Relaxed structures from a DFT study of NiCpN adsorbed on Al-terminated NiAl(100)

They can include metastable forms and reference structures, such as a clean host or a free molecule. Learned potentials proposed many of the starting structures, and made any amorphous part.

A slab (Al48C5H5NNi37), relaxed in rev-vdW-DF2 with the first 48 atoms held:
96
Lattice="10.3862 0 0 -3.9947 9.5872 0 0 0 25" pbc="T T F"
Al 1.997 0.4 6
Al 5.992 1.198 6
Al -0.399 1.997 6
Al 3.595 2.796 6
Al 7.59 3.595 6
Al 1.198 4.394 6
Al 5.193 5.193 6
Al -1.198 5.992 6
Al 2.796 6.791 6
Al 6.791 7.59 6
Al 0.399 8.389 6
Al 4.394 9.188 6
Ni 0 0 7.44
Ni 3.995 0.799 7.44
Ni 7.989 1.598 7.44
Ni 1.598 2.397 7.44
Ni 5.593 3.196 7.44
Ni -0.799 3.995 7.44
Ni 3.196 4.794 7.44
Ni 7.19 5.593 7.44
Ni 0.799 6.392 7.44
Ni 4.794 7.19 7.44
Ni -1.598 7.989 7.44
Ni 2.397 8.788 7.44
Al 1.997 0.4 8.881
Al 5.992 1.198 8.881
Al -0.399 1.997 8.881
Al 3.595 2.796 8.881
Al 7.59 3.595 8.881
Al 1.198 4.394 8.881
Al 5.193 5.193 8.881
Al -1.198 5.992 8.881
Al 2.796 6.791 8.881
Al 6.791 7.59 8.881
Al 0.399 8.389 8.881
Al 4.394 9.188 8.881
Ni 0 0 10.321
Ni 3.995 0.799 10.321
Ni 7.989 1.598 10.321
Ni 1.598 2.397 10.321
Ni 5.593 3.196 10.321
Ni -0.799 3.995 10.321
Ni 3.196 4.794 10.321
Ni 7.19 5.593 10.321
Ni 0.799 6.392 10.321
Ni 4.794 7.19 10.321
Ni -1.598 7.989 10.321
Ni 2.397 8.788 10.321
Al 2.81 6.769 11.749
Al 1.986 0.388 11.777
Al 5.98 1.228 11.772
Al -0.43 1.975 11.756
Al 3.6 2.807 11.774
Al 7.572 3.583 11.791
Al 1.211 4.429 11.758
Al 5.208 5.159 11.787
Al -1.203 6.012 11.785
Al 6.829 7.591 11.779
Al 0.371 8.394 11.767
Al 4.421 9.184 11.755
Ni 2.415 8.78 13.049
Ni 1.532 2.434 13.142
Ni -0.771 3.978 13.148
Ni 3.971 0.815 13.177
Ni 4.846 7.15 13.217
Ni 7.925 1.538 13.295
Ni 3.24 4.767 13.297
Ni 7.179 5.577 13.282
Ni 0.813 6.476 13.272
Ni -3.97 9.586 13.298
Ni 5.565 3.162 13.427
Ni -1.545 8.037 13.428
Al 2.828 6.778 14.546
Al 1.996 0.501 14.643
Al -0.424 2.01 14.603
Al 3.495 2.751 14.636
Al 7.658 3.582 14.625
Al 1.192 4.412 14.593
Al -1.158 5.929 14.603
Al 6.8 7.59 14.622
Al 4.392 9.13 14.579
Al 5.958 1.152 14.71
Al 5.189 5.204 14.732
Al 0.458 8.446 14.715
N 1.676 9.293 15.855
Ni 3.058 8.247 16.365
C 5.192 5.801 16.783
H 7.375 6.421 16.848
C 6.33 6.729 16.922
H 5.319 4.801 17.228
C 4.033 6.566 17.307
C 5.896 7.938 17.453
H 3.144 6.054 17.68
C 4.487 7.849 17.741
H 6.525 8.803 17.662
H 3.997 8.506 18.47

A slab (Al48C5H5NNi37), relaxed in rev-vdW-DF2 with the first 48 atoms held:
96
Lattice="10.3862 0 0 -3.9947 9.5872 0 0 0 25" pbc="T T F"
Al 1.997 0.4 6
Al 5.992 1.198 6
Al -0.399 1.997 6
Al 3.595 2.796 6
Al 7.59 3.595 6
Al 1.198 4.394 6
Al 5.193 5.193 6
Al -1.198 5.992 6
Al 2.796 6.791 6
Al 6.791 7.59 6
Al 0.399 8.389 6
Al 4.394 9.188 6
Ni 0 0 7.44
Ni 3.995 0.799 7.44
Ni 7.989 1.598 7.44
Ni 1.598 2.397 7.44
Ni 5.593 3.196 7.44
Ni -0.799 3.995 7.44
Ni 3.196 4.794 7.44
Ni 7.19 5.593 7.44
Ni 0.799 6.392 7.44
Ni 4.794 7.19 7.44
Ni -1.598 7.989 7.44
Ni 2.397 8.788 7.44
Al 1.997 0.4 8.881
Al 5.992 1.198 8.881
Al -0.399 1.997 8.881
Al 3.595 2.796 8.881
Al 7.59 3.595 8.881
Al 1.198 4.394 8.881
Al 5.193 5.193 8.881
Al -1.198 5.992 8.881
Al 2.796 6.791 8.881
Al 6.791 7.59 8.881
Al 0.399 8.389 8.881
Al 4.394 9.188 8.881
Ni 0 0 10.321
Ni 3.995 0.799 10.321
Ni 7.989 1.598 10.321
Ni 1.598 2.397 10.321
Ni 5.593 3.196 10.321
Ni -0.799 3.995 10.321
Ni 3.196 4.794 10.321
Ni 7.19 5.593 10.321
Ni 0.799 6.392 10.321
Ni 4.794 7.19 10.321
Ni -1.598 7.989 10.321
Ni 2.397 8.788 10.321
Al 2.812 6.763 11.736
Al 4.414 9.191 11.689
Al 2.035 0.416 11.763
Al 5.958 1.224 11.761
Al -0.407 2.01 11.761
Al 3.576 2.813 11.795
Al 7.567 3.627 11.781
Al 1.196 4.382 11.777
Al 5.204 5.154 11.783
Al -1.193 5.98 11.79
Al 6.809 7.572 11.763
Al 0.367 8.391 11.762
Ni 2.413 8.783 13.011
Ni 0.09 0.002 13.117
Ni 7.947 1.63 13.194
Ni 0.859 6.392 13.206
Ni 4.811 7.151 13.195
Ni 3.959 0.817 13.327
Ni 1.533 2.379 13.273
Ni 5.535 3.115 13.332
Ni -0.81 3.938 13.283
Ni 3.19 4.853 13.294
Ni 7.202 5.659 13.306
Ni -1.625 8.018 13.298
Al 4.521 9.214 14.343
Al 3.522 2.82 14.64
Al 7.55 3.603 14.604
Al 1.19 4.422 14.618
Al 5.193 5.179 14.612
Al -1.138 5.972 14.611
Al 0.364 8.351 14.611
Al 6.055 1.02 14.665
Al -0.46 1.962 14.721
Al 2.828 6.965 14.653
Al 6.754 7.611 14.739
Al 1.974 0.426 14.759
N 2.036 8.696 15.39
Ni 3.581 9.008 16.363
C 1.004 0.211 16.542
C -0.187 1.231 16.625
C 6.707 8.393 16.637
H 0.082 2.116 17.228
H -3.082 7.692 17.246
C 9.095 0.456 17.309
C 5.384 8.671 17.316
H 1.672 0.356 17.413
H 8.421 0.954 18.017
H 4.962 7.954 18.031

A slab (Al48C5H5NNi37), relaxed in rev-vdW-DF2 with the first 48 atoms held:
96
Lattice="10.3862 0 0 -3.9947 9.5872 0 0 0 25" pbc="T T F"
Al 1.997 0.4 6
Al 5.992 1.198 6
Al -0.399 1.997 6
Al 3.595 2.796 6
Al 7.59 3.595 6
Al 1.198 4.394 6
Al 5.193 5.193 6
Al -1.198 5.992 6
Al 2.796 6.791 6
Al 6.791 7.59 6
Al 0.399 8.389 6
Al 4.394 9.188 6
Ni 0 0 7.44
Ni 3.995 0.799 7.44
Ni 7.989 1.598 7.44
Ni 1.598 2.397 7.44
Ni 5.593 3.196 7.44
Ni -0.799 3.995 7.44
Ni 3.196 4.794 7.44
Ni 7.19 5.593 7.44
Ni 0.799 6.392 7.44
Ni 4.794 7.19 7.44
Ni -1.598 7.989 7.44
Ni 2.397 8.788 7.44
Al 1.997 0.4 8.881
Al 5.992 1.198 8.881
Al -0.399 1.997 8.881
Al 3.595 2.796 8.881
Al 7.59 3.595 8.881
Al 1.198 4.394 8.881
Al 5.193 5.193 8.881
Al -1.198 5.992 8.881
Al 2.796 6.791 8.881
Al 6.791 7.59 8.881
Al 0.399 8.389 8.881
Al 4.394 9.188 8.881
Ni 0 0 10.321
Ni 3.995 0.799 10.321
Ni 7.989 1.598 10.321
Ni 1.598 2.397 10.321
Ni 5.593 3.196 10.321
Ni -0.799 3.995 10.321
Ni 3.196 4.794 10.321
Ni 7.19 5.593 10.321
Ni 0.799 6.392 10.321
Ni 4.794 7.19 10.321
Ni -1.598 7.989 10.321
Ni 2.397 8.788 10.321
Al 5.967 1.202 11.749
Al 2.006 0.408 11.774
Al -0.367 1.997 11.772
Al 3.558 2.797 11.787
Al 7.577 3.618 11.755
Al 1.194 4.372 11.791
Al 5.18 5.228 11.779
Al -1.207 5.955 11.756
Al 2.817 6.794 11.785
Al 6.785 7.575 11.777
Al 0.427 8.414 11.758
Al 4.41 9.163 11.767
Ni 7.975 1.61 13.049
Ni 0.774 6.411 13.149
Ni -1.537 7.942 13.142
Ni 5.535 3.228 13.217
Ni -3.971 9.571 13.176
Ni 3.953 0.829 13.296
Ni -0.829 3.912 13.295
Ni 3.186 4.776 13.283
Ni 7.181 5.614 13.298
Ni 2.471 8.832 13.273
Ni 1.578 2.358 13.427
Ni 4.818 7.257 13.428
Al 5.968 1.221 14.545
Al 1.995 0.289 14.636
Al 7.538 3.57 14.579
Al 1.161 4.451 14.626
Al 5.19 5.201 14.621
Al -1.176 5.974 14.604
Al 2.723 6.803 14.604
Al 6.886 7.627 14.643
Al 0.418 8.389 14.592
Al -0.428 1.947 14.71
Al 3.608 2.795 14.733
Al 4.425 9.263 14.716
N 8.738 1.123 15.858
Ni 7.24 1.994 16.363
C 4.162 3.019 16.784
C 4.58 4.426 16.927
H 3.893 5.272 16.852
H 3.191 2.749 17.23
C 5.315 2.243 17.305
C 5.863 4.49 17.455
H 5.186 1.224 17.676
C 6.324 3.155 17.74
H 6.42 5.403 17.666
H 7.12 2.954 18.467

A slab (Al48C5H5NNi37), relaxed in rev-vdW-DF2 with the first 48 atoms held:
96
Lattice="10.3862 0 0 -3.9947 9.5872 0 0 0 25" pbc="T T F"
Al 1.997 0.4 6
Al 5.992 1.198 6
Al -0.399 1.997 6
Al 3.595 2.796 6
Al 7.59 3.595 6
Al 1.198 4.394 6
Al 5.193 5.193 6
Al -1.198 5.992 6
Al 2.796 6.791 6
Al 6.791 7.59 6
Al 0.399 8.389 6
Al 4.394 9.188 6
Ni 0 0 7.44
Ni 3.995 0.799 7.44
Ni 7.989 1.598 7.44
Ni 1.598 2.397 7.44
Ni 5.593 3.196 7.44
Ni -0.799 3.995 7.44
Ni 3.196 4.794 7.44
Ni 7.19 5.593 7.44
Ni 0.799 6.392 7.44
Ni 4.794 7.19 7.44
Ni -1.598 7.989 7.44
Ni 2.397 8.788 7.44
Al 1.997 0.4 8.881
Al 5.992 1.198 8.881
Al -0.399 1.997 8.881
Al 3.595 2.796 8.881
Al 7.59 3.595 8.881
Al 1.198 4.394 8.881
Al 5.193 5.193 8.881
Al -1.198 5.992 8.881
Al 2.796 6.791 8.881
Al 6.791 7.59 8.881
Al 0.399 8.389 8.881
Al 4.394 9.188 8.881
Ni 0 0 10.321
Ni 3.995 0.799 10.321
Ni 7.989 1.598 10.321
Ni 1.598 2.397 10.321
Ni 5.593 3.196 10.321
Ni -0.799 3.995 10.321
Ni 3.196 4.794 10.321
Ni 7.19 5.593 10.321
Ni 0.799 6.392 10.321
Ni 4.794 7.19 10.321
Ni -1.598 7.989 10.321
Ni 2.397 8.788 10.321
Al 5.986 1.146 11.747
Al 3.588 2.776 11.741
Al 7.628 3.615 11.742
Al 5.199 5.208 11.738
Al 1.983 0.425 11.772
Al -0.383 2.011 11.771
Al 1.198 4.421 11.794
Al -1.194 5.996 11.764
Al 2.783 6.79 11.807
Al 6.771 7.597 11.776
Al 0.414 8.385 11.778
Al 4.375 9.156 11.785
Ni 7.969 1.607 13.135
Ni 5.646 3.157 13.08
Ni 3.255 4.749 13.132
Ni 3.97 0.778 13.231
Ni 7.163 5.612 13.218
Ni -1.597 8.03 13.154
Ni 6.383 9.58 13.24
Ni 1.624 2.46 13.329
Ni -0.745 4.038 13.282
Ni 0.718 6.456 13.305
Ni 4.787 7.132 13.353
Ni 2.344 8.706 13.375
Al 6.007 1.217 14.559
Al -0.465 2.005 14.587
Al 3.712 2.787 14.577
Al 7.585 3.573 14.566
Al 5.236 5.075 14.589
Al -1.371 6.014 14.612
Al 4.378 9.232 14.598
Al 1.945 0.463 14.669
Al 1.292 4.362 14.713
Al 2.861 6.732 14.719
Al 6.778 7.612 14.692
Al 0.331 8.486 14.796
N 1.935 5.654 15.889
Ni 0.302 6.353 16.082
C -2.661 7.821 16.498
C -1.914 9.207 16.491
C -0.438 8.864 16.794
C -1.598 6.81 16.972
H 4.161 0.06 17.268
H 1.672 0.275 17.284
H 6.925 7.821 17.261
C -0.449 7.54 17.424
H -1.936 5.918 17.508
H 0.172 7.271 18.286

A slab (Al48C5H5NNi37), relaxed in rev-vdW-DF2 with the first 48 atoms held:
96
Lattice="10.3862 0 0 -3.9947 9.5872 0 0 0 25" pbc="T T F"
Al 1.997 0.4 6
Al 5.992 1.198 6
Al -0.399 1.997 6
Al 3.595 2.796 6
Al 7.59 3.595 6
Al 1.198 4.394 6
Al 5.193 5.193 6
Al -1.198 5.992 6
Al 2.796 6.791 6
Al 6.791 7.59 6
Al 0.399 8.389 6
Al 4.394 9.188 6
Ni 0 0 7.44
Ni 3.995 0.799 7.44
Ni 7.989 1.598 7.44
Ni 1.598 2.397 7.44
Ni 5.593 3.196 7.44
Ni -0.799 3.995 7.44
Ni 3.196 4.794 7.44
Ni 7.19 5.593 7.44
Ni 0.799 6.392 7.44
Ni 4.794 7.19 7.44
Ni -1.598 7.989 7.44
Ni 2.397 8.788 7.44
Al 1.997 0.4 8.881
Al 5.992 1.198 8.881
Al -0.399 1.997 8.881
Al 3.595 2.796 8.881
Al 7.59 3.595 8.881
Al 1.198 4.394 8.881
Al 5.193 5.193 8.881
Al -1.198 5.992 8.881
Al 2.796 6.791 8.881
Al 6.791 7.59 8.881
Al 0.399 8.389 8.881
Al 4.394 9.188 8.881
Ni 0 0 10.321
Ni 3.995 0.799 10.321
Ni 7.989 1.598 10.321
Ni 1.598 2.397 10.321
Ni 5.593 3.196 10.321
Ni -0.799 3.995 10.321
Ni 3.196 4.794 10.321
Ni 7.19 5.593 10.321
Ni 0.799 6.392 10.321
Ni 4.794 7.19 10.321
Ni -1.598 7.989 10.321
Ni 2.397 8.788 10.321
Al 0.425 8.384 11.75
Al 1.982 0.423 11.767
Al 5.965 1.173 11.758
Al -0.393 2.011 11.777
Al 3.575 2.792 11.785
Al 7.599 3.632 11.755
Al 1.212 4.359 11.778
Al 5.198 5.215 11.79
Al -1.184 5.968 11.755
Al 2.834 6.791 11.787
Al 6.759 7.59 11.773
Al 4.386 9.179 11.774
Ni -1.583 7.975 13.05
Ni 7.929 1.645 13.142
Ni 5.618 3.176 13.148
Ni 10.363 0.015 13.178
Ni 0.858 6.358 13.219
Ni 3.922 0.753 13.272
Ni -0.787 3.971 13.297
Ni 3.208 4.811 13.282
Ni 7.221 5.675 13.294
Ni 2.438 8.759 13.297
Ni 1.574 2.328 13.428
Ni 4.814 7.23 13.428
Al 0.423 8.364 14.546
Al 5.974 1.198 14.593
Al -0.494 1.959 14.644
Al 3.669 2.782 14.602
Al 7.569 3.613 14.604
Al 1.204 4.384 14.62
Al 5.233 5.136 14.625
Al -1.146 6.012 14.578
Al 4.397 9.298 14.637
Al 1.968 0.322 14.715
Al 2.785 6.792 14.733
Al 6.822 7.638 14.711
N -2.337 8.458 15.855
Ni -0.843 7.579 16.364
H 2.548 4.323 16.842
C 2.241 6.571 16.791
C 1.848 5.157 16.925
H 3.209 6.859 17.23
C 1.074 7.324 17.312
C 0.56 5.067 17.436
H 0.018 4.143 17.638
C 0.074 6.393 17.727
H 1.187 8.341 17.696
H -0.732 6.573 18.449
